Calculated properties

At the r2SCAN+rVV10 level, Te61Ge33Se6 glass (remark: a learned potential made the glass) shows a dens. of 5.30 g/cm3.